Computed values

* the reaction MoOCl3* → MoCl3* + O* on Mo(110) precovered with 10.7 O per nm², 1.12 nm² cell: harmonic transition-state theory on rev-vdW-DF2 (remark: this method missed its lab check on clean surfaces' barriers; the layer has a lower arrangement that the search missed; the barrier may be far too high, as the path may not begin at the reactant's lowest pose; the layer rearranges into a higher form than its reference, and a lower one may exist; only an estimate, as no saddle converged; may be too fast, as any rise to the separated fragments isn't counted) log10(reaction probability per collision from the gas) at 300 °C, site blocking by the layer ignored 0.0